Simulation summary

Compound & Method & Remark & Result \\
\hline
cubic Ag(111) on a tetragonal CuAlS₂(110) substrate & r2SCAN+rVV10 with HSE06 band edges & this method failed a lab check: a barrier's change between two metals on one substrate & E_c − E_F at the interface 1.74 eV; E_F − E_v at the interface 1.40 eV \\
NiAl(110) on ThO2(111) (fluorite structure) & r2SCAN+rVV10 & this method failed a lab check: a work of adhesion's change between two substrates & ideal work of separation 0.91 J/m^2; W_adh (upper limit 2 × metal surface energy) 0.91 J/m^2; angle of contact 123 ° \\